Computed values

compound & symmetry & system & method & remark & result \\
\hline
YMgSn & I4/mmm, tetragonal & - & r²SCAN & - & bulk modulus K 61 GPa \\
Ca3Ge2P4 & P21/c & - & r2SCAN+rVV10 & - & shear modulus G 43 GPa; Young modulus 104 GPa \\
In3GaBi4 & P-43m & (310) surface & r2SCAN+rVV10 & - & surface energy per unit area 0.5 J/m² \\
Ag2CuFeO4 & P2/m, monoclinic & - & r2SCAN+U & without scattering by spins & κph,a (300 K, r2SCAN+U BTE) 17.22 W/m-K; r2SCAN+U phonon thermal conductivity in the b direction at 300 K from the Boltzmann transport equation 17.19 W/m-K; κph ∥ c (300 K, BTE, r2SCAN with Hubbard U) 29.49 W/m-K; lattice thermal conductivity along the most conductive direction at 300 K (BTE, r2SCAN+U) 30.59 W/m-K; average κL at 300 K without isotope scattering (r2SCAN+U, phonon BTE) 21.93 W/m-K \\
ZnAlON & P3m1, trigonal & temperature: 300 & Boltzmann equation in r2SCAN & - & orientationally averaged κ_lat at 300 K from r2SCAN 58.1 W/m-K; κ_lat along the lowest-conductivity axis (T = 300 K, BTE, r²SCAN) 45.79 W/m-K; anisotropy factor κ_lat(max)/κ_lat(min) at T = 300 K from the BTE with the r2SCAN meta-GGA 1.40; r2SCAN Boltzmann-equation mean phonon linewidth relative to frequency at 300 K 0.55 %; fraction of the phonon thermal conductivity carried by interband tunneling at 300 K (r2SCAN BTE) 0.11 % \\
MgMnF5 & C2/c, monoclinic & - & r2SCAN+U & without LO-TO splitting & top zone-centre optical mode 670 cm^-1 \\
KBaGa & P-3m1, trigonal & - & r²SCAN & - & formation enthalpy -0.3 eV atom⁻¹ \\
Th2CN & P4/mmm, tetragonal & - & r²SCAN & - & V/N 18 Å3/atom \\
rock-salt scandium monoselenide & - & spin-orbit: if heavy & r²SCAN & - & lowest principal value of ρe-ph at 300 K from r2SCAN with any correction for spin-orbit interaction 55.80 μΩ·cm; resistivity along the most resistive direction divided by that along the least resistive (r²SCAN, any spin-orbit correction included) 1.00; r2SCAN Ziman electron-phonon resistivity at 77 K, SOC-corrected where applicable 11.58 μΩ·cm; d ln ρe-ph/dT at T = 300 K (r2SCAN, SOC-corrected where applicable) 0.345 % per K; τ_Drude (300 K, r2SCAN, SOC-corrected where applicable) 2.4 fs; ωp (r2SCAN + SOC correction, if any) 6.01 eV \\
BeAl2S4 & I-4, tetragonal & temperature: 300 & Boltzmann equation in r2SCAN & - & average lattice thermal conductivity at 300 K from the Boltzmann transport equation with r2SCAN 24.18 W/m-K; κ_lat along the lowest-conductivity axis (T = 300 K, BTE, r²SCAN) 22.63 W/m-K; anisotropy factor κ_lat(max)/κ_lat(min) at T = 300 K from the BTE with the r2SCAN meta-GGA 1.21; r2SCAN Boltzmann-equation mean phonon linewidth relative to frequency at 300 K 0.53 %; fraction of the phonon thermal conductivity carried by interband tunneling at 300 K (r2SCAN BTE) 0.28 % \\
Mg8In & I4/mmm, tetragonal & - & r²SCAN & - & V/N 22 Å3/atom \\
thortveitite (Sc2Si2O7) & C2/m & (20-1) surface & r²SCAN & - & surface energy per unit area 1.1 J/m² \\